Computed values

Compound & Case & Theory & Remark & Result \\
\hline
elementary step Ir(hfac)(CO)2* → Ir(CF3C(O)CC(CF3)O)(CO)2* + H* on Si-precovered Ir(211) (2.2 Si/nm²) & 1.82 nm² cell, hfac: hexafluoroacetylacetonate & r²SCAN+rVV10//rev-vdW-DF2 & the same calculation in rev-vdW-DF2 missed its lab check on clean surfaces' barriers & forward barrier Ea,fwd, referenced to the adsorbed reactant 0.58 eV; ETS − E(gas-phase reactant) -3.59 eV \\
uncoated AlN(10-10) substrate & ordered monolayer of the sulfonic acid C18H38O3S (R-SO3H → RSO3* + H*, R = octadecyl, H* on a surface anion) & BEEF-vdW on rev-vdW-DF2 geometries & this kind of calculation missed its lab check & packing density with the lowest energy per molecule among 2.59, 3.24 and 4.32 3.24 molecules/nm² \\
O vacancy close to the Si(001)/Al2O3 interface & 5.3 Å into the amorphous Al2O3 from interface 2, the lower (001) face of Si against Al2O3, at a site bonded to 3 Al, Fermi level at the VBM of Si, against O2 molecules & r²SCAN & one site in one model; includes a wider rearrangement of the stack; not converged with the cell's size; a lower structure may be missing; not checked against measurements & defect formation energy E_f for q = +2 5.59 eV \\
ZrSSe(S-Zr-Se)/SnSe2 on sliding AbC AcB → AbC BaC, ZrSSe on top and its atoms listed from the bottom & stacking listed bottom to top, anions in uppercase, layers strained to a common in-plane lattice constant & rev-vdW-DF2 & not checked against measurements; sensitive to the choice of valence shells & Eb (AbC BaC stacking) 18.08 meV Å⁻²; sliding energy barrier per unit cell out of AbC BaC stacking 20.72 meV per unit cell; areal energy barrier to sliding, leaving the AbC BaC stacking configuration 1.682 meV Å⁻²; sliding energy barrier per unit cell out of AbC AcB stacking 7.22 meV per unit cell; peak sliding shear stress from the AbC BaC stacking configuration 341 MPa \\
amorphous SiO2 with 4.1 OH per nm² & etch step (*O)2SiF2 + HF(g) + NH3(g) → (*O)SiF3 + *OH + NH3(g) (HF breaking the Si-O back bond, with NH3 as the proton's relay; once the site has reacted with 1 HF), at a site where one Si atom starts bonded to F at 1.57, F at 1.57, O at 1.61, O at 1.61 Å, 1.45 nm² cell & RPBE//r²SCAN+rVV10 & r2SCAN+rVV10 missed its lab check on barriers; one patch of a glass that a learned potential made; one site of one small amorphous model; the surface is metastable, as it has a lower form & intrinsic activation energy (relative to the adsorbed reactant) 0.92 eV; transition-state energy vs. reactants at infinite separation -0.01 eV; ETS − E_products(ads) 0.49 eV \\
cubic SrTiO3 (Pm-3m) with Y on 6.25% of the Sr sites (1.0×10²¹ cm⁻³) & periodic array of neutral dopants, at the undoped r2SCAN lattice, no spin-orbit coupling & r²SCAN & the same calculation in HSE06 missed its lab check; forms that distort the whole host were lower & computed ΔEg on doping (host-like band edges) 0.103 eV \\
amorphous InGaO_x (In/Ga = 2/1) & O atom (bonded to 3 In and 1 Ga at 1.82 to 2.56 Å), defect-free quenched configuration #5 & r²SCAN & such values missed their lab check; a learned potential made the glass & C_Q (e²qQ/h) of ¹⁷O 3.65 MHz; η (EFG) 0.56 \\
CaMgSi2O6 in non-crystalline form & one H2O molecule & transition-state theory on r²SCAN on r²SCAN+rVV10 geometries & not checked against measurements; a learned potential made the glass; may hold only below about 10^-7 Pa; for the intact gas, which may also react with the glass; uncertain by an order of magnitude or more; a real film may be far more permeable; in some cells the gas reacts beyond the saddle, or a lower path may be missing, or one of the path's saddles is unconfirmed, so the barrier may be too low & median log10 gas permeability over 5 cells (mol·m⁻¹·s⁻¹·Pa⁻¹, dilute limit, 25 °C) -26.5 \\
diamond cubic Si & hydrogen–platinum defect pair (H(i)–Pt(Si)), ground-state structure at each charge state q & HSE & - & charge-state transition level (+/0) referenced to the VBM 0.34 eV; pressure derivative of the (+1/0) level position above the valence-band maximum 1 meV/GPa; pressure dependence of the (+1/0) level depth below EC, d(EC − ET)/dP -19 meV/GPa \\
precursor complex in the gas-phase ligand metathesis of Pt(CH3)Cl(CO)2 with Al(CH3)3 giving Pt(CH3)2(CO)2 and Al(CH3)2Cl & singlet state & ωB97X-D3(BJ) & - & r(Al–Cl) for the bond made in the reaction 2.47 Å; Mayer bond order of the new Al–Cl bond made by the reaction 0.40 \\
the aqueous oxidation of the Si-H bond of SiH(GeH3)(OH)-H (a cluster model of SiGe) by HO2⁻ & 3 further explicit waters, etchant at 1 mol/L, multistep oxidation & ωB97M-V/C-PCM//B3LYP-D4 & this method missed its lab check & ΔG(separated reactants → reactant complex) at 25 °C -17.1 kJ/mol; ΔG‡(TS1) vs. separated reactants (Si–O formation, 25 °C) 14.6 kJ/mol; ΔG(INT) vs. separated reactants (adduct, 25 °C) -15.2 kJ/mol; product-complex free energy at 25 °C, referenced to the free reactants -450.1 kJ/mol \\
inward diffusion of B at the Mo(111) surface & 1.9 B atoms/nm², from its most stable site on the surface to that up to 2.15 Å deep & RPBE + harmonic transition-state theory on rescaled rev-vdW-DF2 geometries and vibrations & not checked against measurements; a whole plane shifted sideways, so it may depend on the slab's size & log₁₀(k/s⁻¹) at 200 °C -12.4; log₁₀(k/s⁻¹) at 300 °C -8.2; log₁₀(k/s⁻¹) at 400 °C -5.2 \\